With sX-LDA, we obtain for In4Al2P3Sb3 (P3m1) (under uniaxial strain of -1.6% in the [11-20] direction) a calculated band gap of 0.0 eV.
Calculations on CrCoPt2 (P4/mmm) with DFT-r2SCAN yield a calculated band gap of 0.0 eV.
Calculations on Lu3InO4F4 (P1) with DFT-HSE06 (remark: doubtful: it includes the strain energy of another functional's geometry) yield an excess enthalpy over a mechanical mixture of P21/c InOF and P21/c LuOF of 12.11 meV/atom.
With PET-OMat-S (machine-learned potential), we obtain for AgAuSn2 (P4/mmm) a volume of 23 Å^3/atom.
With DFT-r2SCAN, we obtain for Ag2RhCu (P4mm) (using the Ir2RhCu cell parameters) a near-Fermi-level density of states (DOS, window half-width ≈ 0.2 eV) of 0.862 states/eV per atom, a mean magnitude of the group velocity on the Fermi surface of 3.506 10⁵ m/s, an intraband plasma frequency ω_p (isotropic average) of 5.394 eV, a Drude plasma frequency for light polarized in the basal plane of 5.839 eV, a c-axis Drude plasma frequency of 4.368 eV and a ρ_0λ averaged over transport directions of 8.824 10⁻¹⁶ Ω m².
Calculations on In5GaNP4As (R3) with WC yield a calculated band gap of 0.0 eV.
With DFT-PBEsol, we obtain for Na2PdH6 (Fm-3m) (remark: without LO-TO splitting) a maximum zone-center phonon frequency (no LO-TO splitting) of 1962 1/cm.
With DFT-HSE06, we obtain for Hf2V3Cu (R-3m) (on the lattice of Hf2V3Pt) a calculated band gap of 0.0 eV.
Calculations on YSbSe4 (P-1) (at 0.5 GPa) with r2SCAN+D3(BJ) (remark: without LO-TO splitting) yield a maximum zone-center phonon frequency (no LO-TO splitting) of 280 1/cm.
With LDA (VWN), we obtain for KTaF6 (Fm-3m) a calculated E_g^dir of 6.603 eV.
Calculations on RbNa2As (R-3m) with DFT-HSE06 yield a formation enthalpy of -0.4 eV per atom.
Calculations on CuAgHgSiTe4 (I-4) with PET-OMat-S (machine-learned potential) yield a polycrystalline transverse sound velocity of 1.625 km/s and a Debye characteristic temperature from elastic data of 173.5 K.
Calculations on cobalt monoboride (CoB) (Cmcm) with DFT (LDA) yield a near-Fermi-level density of states (DOS, window half-width ≈ 0.2 eV) of 0.340 states/eV per atom and a mean magnitude of the group velocity on the Fermi surface of 3.317 10⁵ m/s.
With DFT-r2SCAN, we obtain for MgZn5O6 (C222) a volume of 12 Å^3/atom.
Calculations on MgGa2PbN4 (I-42m) (using the MgGa2SnN4 cell parameters) with DFT-r2SCAN (remark: without LO-TO splitting) yield a maximum zone-center phonon frequency (no LO-TO splitting) of 645 1/cm.
With DFT-HSE06, we obtain for VW2 (C2/m) (remark: without LO-TO splitting) a maximum zone-center phonon frequency (no LO-TO splitting) of 306 1/cm.
With PET-MAD-S 1.6 (machine-learned potential), we obtain for gallium(III) nitride (GaN) (R3m) (biaxially strained by +1.6% in the (0001) plane, cell otherwise fixed) a strain energy per atom of 8.273 meV/atom and a mean in-plane stress σ_∥ (positive = tensile) of 7.098 GPa.
Calculations on SrCdIn2Ge (I4mm) with DFT (LDA) yield a volume of 25 Å^3/atom.
With PET-MAD-S 1.6 (machine-learned potential), we obtain for ScCuSi (P6_3/mmc) a G_H of 63.95 GPa, a Hill Young's modulus E_H of 158.4 GPa, an elastic constant C11 of 232.0 GPa, an elastic constant C12 of 76.79 GPa, an elastic constant C13 of 67.29 GPa and an elastic constant C33 of 102.3 GPa.
With PBE0, we obtain for In2SnS (I-42d) (remark: doubtful: the run may have ended in a false, metastable or unconverged electronic or spin state) a calculated band gap of 0.2 eV.
Calculations on FrK4Br5 (Immm) (+1.2% uniaxial strain along [010]) with DFT-PBEsol yield a volume of 39 Å^3/atom.
Calculations on Cd2HgZn3O6 (P3m1) with DFT-PBEsol (remark: without LO-TO splitting) yield a maximum zone-center phonon frequency (no LO-TO splitting) of 560 1/cm.
With SevenNet-l3i5 (machine-learned potential), we obtain for BaCuAlSi2 (I-4m2) (under uniaxial strain of +0.8% in the [001] direction) (remark: without LO-TO splitting) a maximum zone-center phonon frequency (no LO-TO splitting) of 302 1/cm.
Calculations on Ti2Ta2N3 (I4/mmm) with DFT-HSE06 (remark: without LO-TO splitting) yield a maximum zone-center phonon frequency (no LO-TO splitting) of 634 1/cm.